According to PBEsol, monoclinic Sc8GaB18 [C2/c] (middle impurity pair) has a density of states within about 0.4 eV of the Fermi level of 0.268 states/eV per atom and an interaction energy of the pair (negative for attraction) of 0.040 eV.
According to r2SCAN, Cu-site Al in chalcopyrite CuGaTe2 (1-in-8 replacement) (remark: doubtful) has a substitution energy of 1.51 eV.